According to PBEsol ΔSCF on r2SCAN+rVV10 geometries, a surface Hf atom (bonded to 6 O, and to N of the adsorbate; 1.9 Å below the adsorbate-free surface's top heavy atom) beside intact adsorbed pyridine on hydroxylated (-111) surface of monoclinic HfO2 (2.3 terminal OH/nm², 2.3 bridging OH/nm², 2.3 H2O/nm²) (areal coverage of 0.76 per square nanometer) (remark: its lab check passed, but had no case like this; its calibration, in a metal, may not carry over; less sure for a transition metal in a compound) has a Hf 4f7/2 binding energy (referenced to the vacuum level of the adsorbate-free surface, calibrated to one measured line) of 20.71 eV.

At the r2SCAN on r2SCAN+rVV10 geometries level, an N atom (bonded to 2 C and Ta, and to Si of the surface; one of 2 alike) of intact adsorbed Ta(NMe2)5 on dried amorphous SiO2, with strained, exposed Si and 1.4 free OH per nm² (coverage 0.69 per nm²) (remark: one small patch, and a learned potential made the glass; the surface is metastable, as it has a lower form; at best metastable, as a reacted form is lower) shows a ground-state q_Bader(N) of -1.38 e, a Bader charge on core-ionised N, counting the hole's positive charge of -1.26 e, an extra electrons in the adsorbate's Bader volumes with the core hole relative to the ground state (overestimate of charge transfer) of 0.13 and a spread of the N 1s initial-state shifts across like atoms (highest minus lowest) of 0.08 eV.